Computed values

| crystal | symmetry | system | functional | remark | result |
|---|---|---|---|---|---|
| Mo(OH)F$_{4}$* + H* -> MoF$_{4}$* + H$_{2}$O* on Mo (110) | - | - | harmonic transition-state theory on rev-vdW-DF2 | this method missed its lab check on barriers; a lower path, on which other bonds change too, may exist; a lower minimum than the products' lies just after the saddle | common logarithm of the rate constant of the back reaction in s⁻¹ per site, at 300 °C and unit coverages 4.8 |
| clean Si(001)-2×1, with one C atom just under the site | - | reaction BH3(g) → BH2* + H* (dissociative adsorption) at the two atoms of one dimer (bare Si and bare Si), 2.36 nm² cell | rev-vdW-DF2//r²SCAN+rVV10 | r2SCAN+rVV10 missed its lab check on barriers | E$_{a}$ from the adsorbed state 0.19 eV; apparent activation energy (TS relative to the separated reactants) -1.98 eV; reverse reaction barrier 0.10 eV |
| YHg$_{3}$ | P6$_{3}$/mmc, #194 | r2SCAN-optimized geometry | LAK | - | ⟨v$_{F}$⟩ 7.29 ×10⁵ m/s |
| the gas-phase dissociative ionization e⁻ + SiF2ClBr → SiFClBr⁺ + F + 2 e⁻ | - | - | CCSD(T)//ωB97X-D3(BJ) | not checked against measurements | thermochemical threshold at 0 K 14.75 eV |
| O interstitial in amorphous In-Ga-O (In:Ga = 3:1) | - | site-averaged, E$_{F}$ at the CBM, relative to ½O$_{2}$ | hybrid DFT (HSE06) | a learned potential made the glass; not checked against measurements, and a related check on crystals missed | E^f (q = 0) 0.95 eV; E^f (q = -2) -0.27 eV |
| gaseous Sb(SiMe3)3 | - | name: tris(trimethylsilyl)antimony | PBE0-D3(BJ)//ωB97X-D3(BJ) | not checked against measurements | vertical ionization energy 7.36 eV; adiabatic ionization potential 6.59 eV |
| CH$_{3}$O adsorbed at the Al-terminated γ-TiAl(110) surface | - | - | rev-vdW-DF2 | this method missed its lab check | formation energy E$_{f}$ with respect to gaseous CH$_{4}$, H$_{2}$O and H$_{2}$ -0.22 eV |
| bare W(110) | - | reaction AlMe2(OiPr) → AlMe(OiPr)* + Me* (AlMe2(OiPr) = isopropoxodimethylaluminium) at a full inhibitor layer of acetic acid (bound by AcOH → C2H3O2* + ½ H2; 7.4 per nm²), 1.48 nm² cell | optB88-vdW//r²SCAN+rVV10 | not checked against measurements; from a constrained structure, not a true saddle; the inhibitors move aside, over an unknown barrier | apparent barrier (transition state vs. separated reactants) 5.68 eV; activation barrier relative to the adsorbed state 7.17 eV; TS energy on the inhibited surface relative to that on the uninhibited surface, each at its best site 8.21 eV |
| free pair of neutral aluminum and cadmium atoms | - | lowest state identified, spin-unrestricted SCF | scalar-relativistic r²SCAN | - | net unpaired electron count at an internuclear distance of 0.2 Å 1; net unpaired electron count at an internuclear distance of 0.25 Å 1; net unpaired electron count at an internuclear distance of 0.3 Å 1; net unpaired electron count at an internuclear distance of 0.35 Å 1; net unpaired electron count at an internuclear distance of 0.4 Å 1; net unpaired electron count at an internuclear distance of 0.45 Å 1 |
| initially clean amorphous InGaZnO$_{4}$ with 12.0 adsorbed H atoms per nm² | - | lateral cell area of 1.16 nm² | HSE06//r²SCAN+rVV10 | a rebuilt layer, which a real surface needn't reach; one patch of a glass that a learned potential made | vacuum-level shift ΔE$_{vac}$ from the unmodified surface, with the slab-interior potential as reference -0.83 eV |
| beta-gallia | - | oxygen divacancy, O sites with 3 Ga ligands, mean bond length 1.91 Å, and 3 Ga ligands, mean bond length 1.87 Å, net spin moment 0 μB when the charge is +2 and 1 μB when it is +1 | DFT (r2SCAN) | one charge is never the lowest (negative U); the host also self-traps holes; such values missed their lab check | emission linewidth at 0 K for hole capture by the +1 charge state 0.46 eV |
| In-doped layered hexagonal Al$_{0.67}$Sc$_{0.33}$N (4.17% of cation sites, layers held flat) | - | fully relaxed, single Al$_{30}$Sc$_{16}$In$_{2}$N$_{48}$ SQS | r²SCAN+rVV10 | - | N effective coordination number 4.5; average bond length of N 2.023 Å |
| hydrogenated silicon-rich silicon nitride (SRN, a-SiN:H, H atomic fraction 13%) represented by Si$_{52}$N$_{56}$H$_{16}$ | - | reaction Si-N + HF → Si-F + H-N of one molecule with one Si-N bond, at one 1.79 Å bond picked for a low product, with the attacked Si bonded to 3 N and 1 Si, and the leaving N to 3 Si at angles of 111° and 128° to the bond, with the molecule beside it, before it reacts | r²SCAN+rVV10 | the glass is a bond-switching model | r(Si_attacked–N_leaving) 1.84 Å; interatomic distance from the attacked Si center to the F of the reacting molecule 2.96 Å; internuclear distance r from the transferred H to the F of the attacking molecule 0.98 Å; distance between the leaving-group nitrogen and the transferring hydrogen 1.62 Å |
| the reaction chain-C6* → CCCC* + C2* on Ir(111) | - | chain-C6: a chain of bare carbon atoms | optB88-vdW//rev-vdW-DF2 | not checked against measurements | ΔE of reaction with adsorbates at infinite separation 0.98 eV |
| Σ9 (114)[1-10] symmetric tilt grain boundary in bcc Nb | - | - | DFT (r2SCAN) | a lower structure may exist | largest interstitial void radius, measured to the nearest nucleus 2.00 Å |
| pentatungsten trisilicide (W$_{5}$Si$_{3}$) | I4/mcm, #140 | W-on-Si antisite defect, Wyckoff site with multiplicity 8 and point symmetry m.2m | r²SCAN + dilute-defect thermodynamics | not checked against measurements | E$_{f}$^eff (300 °C, stoichiometric) 0.50 eV; effective formation energy at 300 °C with 0.2 at.% excess Si 1.83 eV; effective formation energy at 300 °C with 0.2 at.% excess W 0.00 eV |